Computed values

Si(111) surface with each topmost Si atom bonded to one H atom, etch step (*Si)Si(OH)3 → *Si(OH) + Si(OH)2(g) (Si(OH)2 leaving), supercell cross-section 1.15 nm² | HSE06-D3(BJ)//r2SCAN+rVV10 (remark: its k-points omit Γ, so the gap may be too wide; the saddle covers only part of the step) | calculated HOMO–LUMO gap of the thin slab at the transition state, including surface states 1.85 eV
amorphous Si₃N₄ surface with 4.3 F/nm² and 4.3 NH/nm², etch step (*N)2SiF2 + FNO(g) → (*N)SiF3 + *N(NO) (FNO breaking the Si-N back bond; once the site has reacted with 1 HF), Si center, neighbors before reaction F (1.58 Å), F (1.58 Å), N (1.72 Å) and N (1.74 Å), scission of the 1.72 Å bond, 1.16 nm² cell | HSE06-D3(BJ)//r2SCAN+rVV10 (remark: one patch of a glass that a learned potential made; one site of one small amorphous model; the surface is metastable, as it has a lower form) | calculated initial thin-slab band gap including surface states 5.04 eV | vacuum-aligned HOMO level of the starting slab -6.97 eV | lowest unoccupied level of the slab relative to the vacuum level before reaction -1.93 eV
hydroxylated α-cristobalite SiO₂(101) (single silanols, 4.9 OH/nm²), reaction O-Si(OEt)3* + H → O-Si(OEt)2(OCHMe)* + H2 (hydrogen abstraction by a radical; following O-H* + Si(OEt)4 → O-Si(OEt)3* + EtOH; the grafted Si is bonded to one O of the surface), slab area 1.63 nm² per cell | r2SCAN+rVV10 | calculated band gap of the thin slab before the reaction step (surface states included) 6.05 eV | calculated HOMO–LUMO gap of the thin slab at the TS (including surface states) 2.43 eV | calculated thin-slab E_g including surface states after reaction and desorption of any gaseous byproduct 3.06 eV